{"formula": "orthorhombic SnGe2Si", "sg": "Pna2_1, No. 33", "xc": "DFT-r2SCAN", "heat of formation [eV per atom]": 0.05}